Crystal  Space group  Case  Theory  Remark  Result
bromellite (beryllium oxide)  -  Bi on the Be site  r2SCAN with HSE06 band edges  -  zero-phonon energy for hole capture at a centre of charge 0 6.40 eV; Franck–Condon relaxation energy on hole trapping by the 0 charge state 1.33 eV; mean energy of the phonons coupled to hole capture by a centre of charge 0 90 meV; lower bound to the Huang-Rhys S factor for hole capture at a centre in charge state 0 14.9; classical barrier for nonradiative hole capture in charge state 0 4.80 eV; emission FWHM at 300 K for hole capture in charge state 0 0.84 eV
CH3 adsorbed on Si-terminated NiSi2(111) precovered with 3.5 CH3 per nm²  -  1.15 nm² surface supercell  rev-vdW-DF2  -  d(C_ads–Si_surf), shortest 1.90 angstrom; intramolecular C–H bond length of the adsorbed species 1.10 angstrom
a-In-Ga-O (cation ratio In:Ga = 2:1)  -  In atom (neighbours O at 2.04, 2.10, 2.11 and 2.14 Å; nearest metal Ga at 3.38 Å; 4.35 Å from the defect) at an O vacancy (charge +1; the missing O was bonded to 2 In and 1 Ga; nearest metals In at 2.0 Å, Ga at 2.0 Å, In at 2.0 Å, In at 3.5 Å and In at 3.9 Å)  LAK on r2SCAN geometries  a learned potential made the glass; the structure isn't a minimum in HSE06; it may ionize in a larger cell; this form is never the stable one in HSE06  atomic s spin population ρ_s in the PAW sphere 0.003 electrons; spin-up minus spin-down p occupancy of the atom's PAW sphere 0.001 electrons; l = 2 spin population in the atom's PAW augmentation sphere 0.000 electrons
wurtzite gallium nitride  No. 186  Os on the Ga site, charge +2, spin 1/2, about Cs symmetry, nucleus: Ga with 4 N at 1.91 to 2.06 Å, 3.17 Å from the atom with the most spin, mean of 2 alike  PBEsol on HSE06 geometries  the isotropic part lacks core polarization  isotropic hyperfine parameter a(⁶⁹Ga) 63.9 MHz; b(⁶⁹Ga) (axial hf term, A∥ = a + 2b) 7.14 MHz
conversion of adsorbed N2O to adsorbed NO plus adsorbed nitrogen on Ru(0001) covered beforehand by 2.9 TMM per nm²  -  1.02 nm² cell, tmm: trimethylenemethane  RPBE//rev-vdW-DF2  -  E_a,rev (from separately adsorbed products) 2.25 eV; transition-state energy relative to the gas-phase reactant 0.68 eV; coverage-induced shift of the transition-state energy from its clean-surface value, both relative to the gas phase 0.83 eV
orthorhombic (Pca2_1) Hf0.5Zr0.5O2(001) ferroelectric capacitor with Mo(110) electrodes at zero bias  -  8 cation planes thick, ordered alloy, bcc Mo strained to fit the film, abrupt single-domain model, polarization counted from cubic fluorite, with W in place of the metal of the electrode's first plane at its top interface, at the top electrode  PBEsol on r2SCAN+rVV10 geometries  the same calculation in r2SCAN+rVV10 missed its lab check; includes any change in the interface's bonding  ferroelectric modulation of the electron barrier height (polarisation away from minus towards the electrode) -0.45 eV
amorphous SiO2 with a surface Si-CH3 density of 4.1 nm⁻²  -  Hf atom (bonded to 4 O, and to O of the surface) of intact adsorbed Hf(OEt)4, adsorbate coverage of 0.34 per nm²  HSE06 ΔSCF on r2SCAN+rVV10 geometries  not checked against measurements; one small patch, and a learned potential made the glass; less sure for a transition metal in a compound  core-level Hf 4f7/2 binding-energy shift (relative to Hf bonded to 4 O in gaseous Hf(OEt)4) -0.73 eV
oxidation of the Si–H bond in the silicon cluster model Si(SiH3)(OH)2–H by peracetic acid in water  -  reactants plus 3 explicit H2O, etchant conc. 1 M, multistep oxidative route  ωB97M-V/SMD//B3LYP-D4  this method missed its lab check  Gibbs free energy of the intermediate (adduct) relative to the separated reactants at 25 °C 55.4 kJ mol⁻¹; ΔG(isolated reactants → TS2) at 25 °C (H-O forms while Si-H and O-O break in TS2) 99.6 kJ mol⁻¹
loss of one H atom from adsorbed CHCHCHCHC to the surface, forming CCHCHCHC* and H*, on Si-terminated Mo5Si3(110)  -  -  optB88-vdW//rev-vdW-DF2  not checked against measurements  reaction energy at infinite separation of the adsorbed species -0.25 eV
β-Si3N4(0001) with 6.0 NH2 and 6.0 NH per nm², then modified (NH2 replaced by Cl: 0.7 per nm²)  -  recoil ejection of SiCl from the surface, single trajectory, 37.37 eV kick to the whole SiCl group along the outward normal (3 Si-N surface bonds, Si 2.30 Å below the topmost atom), 1.50 nm² cell at 0 K, fragment taken as the kicked atoms with the ligands they carried, less any lost on the way  r2SCAN molecular dynamics  -  upward displacement of the departing fragment at t = 39.71 fs 3.53 angstrom; upward displacement of the departing fragment at t = 46.35 fs 4.02 angstrom; upward displacement of the departing fragment at t = 54.13 fs 4.56 angstrom; upward displacement of the departing fragment at t = 96.87 fs 5.04 angstrom
HfZrO4  Pc  Al on Zr's site next to C on O's site, polar orthorhombic phase, Hf and Zr in alternate (001) planes, charge 0, spin 1/2, on the O site with 1 Hf and 2 Zr at a mean 2.11 Å, about C1 symmetry, nucleus: O with 2 Hf at 2.03 to 2.14 Å and 1 Zr at 2.09 Å, 2.73 Å from the atom with the most spin  r2SCAN on HSE06 geometries  -  C_Q(¹⁷O) 1.30 MHz; Voronoi spin population of the atom 0.029 electrons
gaseous TeEtF  -  name: ethylfluorotellurium  binary-encounter-Bethe (BEB) theory on Hartree-Fock orbitals with an ωB97M-V threshold  this method missed its lab check  maximum total electron ionization cross section σ_max 10.9 Å²
CH3-precovered (6.5 nm⁻²), Si-terminated TaSi2(10-12) with adsorbed TaF5  -  1.53 nm² surface supercell  r2SCAN+rVV10//rev-vdW-DF2  the same calculation in rev-vdW-DF2 missed its lab check on clean surfaces; the surface itself rearranges  E_ad (negative = bound) -0.66 eV
gaseous CoCp(CO)(py)  -  name: carbonyl(cyclopentadienyl)(pyridine)cobalt  binary-encounter-Bethe (BEB) theory on Hartree-Fock orbitals with an ωB97M-V threshold  not checked against measurements; a ground state's spin is unsure  electron-impact total ionization cross section (TICS) at 50 eV 25.6 Å²; electron-impact total ionization cross section (TICS) at 70 eV 27.6 Å²; electron-impact total ionization cross section (TICS) at 100 eV 27.5 Å²; electron-impact total ionization cross section (TICS) at 200 eV 22.6 Å²; electron-impact total ionization cross section (TICS) at 500 eV 13.8 Å²; electron-impact total ionization cross section (TICS) at 1000 eV 8.50 Å²
MgZnO2 (Pmc21) with Zr on 12.5% of the Zn sites (2.6×10²¹ cm⁻³)  -  ordered alloy, periodic array of neutral dopants, at the undoped r2SCAN lattice, no spin-orbit coupling  HSE06 on r2SCAN geometries  not checked against measurements; the host is distorted throughout the cell; the conduction band edge is ill-defined  change in energy on doping of the lowest level arising from the conduction band edge splitting -1.984 eV; CB-edge spectral weight in the lowest split level 31 %; doping-induced shift of the second-lowest level of the split conduction band edge 1.266 eV; spectral weight of the second-lowest level of the split conduction band edge 48 %
the reaction SiH3CH3* → SiH2CH3* + H* on Si-terminated tetragonal MoSi2(112) precovered with 12.1 O per nm²  -  1.24 nm² cell  optB88-vdW//rev-vdW-DF2  not checked against measurements; the surface itself rearranges; the layer has a lower arrangement that the search missed; may include a further rebuilding of the surface  reaction energy at infinite separation of the adsorbed species 0.12 eV